wurtzite AlN in P63mc, Li on Al's site, charge +1, spin 3/2, about C3v symmetry, nucleus: N with 4 Al at 1.88 to 1.90 Å, 2.93 Å from the atom with the most spin, mean of 6 alike by HSE06 => ¹⁴N principal hyperfine coupling constant (smallest in magnitude) -0.05 MHz, intermediate-magnitude principal value of the ¹⁴N hyperfine tensor -0.06 MHz, ¹⁴N HFC tensor principal value of greatest magnitude 2.48 MHz, core-polarization correction to the ¹⁴N Fermi-contact hyperfine coupling -0.78 MHz